| crystal | symmetry | system | theory | remark | energy of formation [eV/atom] |
|---|---|---|---|---|---|
| WMoS2Te2 | Cm | sheet, 1 layer | r²SCAN+D3(BJ) | - | -0.5 |
| WNbTaSe4S2 | Cm, no. 8 | - | r²SCAN+D3(BJ)-ATM | doubtful: it includes the strain energy of another functional's geometry | -1.0 |